Simulation summary

crystal	symmetry	functional	remark	B0 [GPa]
C34H24S2	C2/c, No. 15	rVV10	-	15
YScOS2	P4/nmm, No. 129	MACE-MPA-0 (machine-learned potential)	-	84
Fe3Au5CoNi	Pm	EAM (force field)	-	158
TiSn2PtSe8	P2/m, No. 10	PET-OMat-S+D3(BJ) (machine-learned potential)	doubtful: it relaxed to a cell whose proportions differ from the given one's by over 8%	43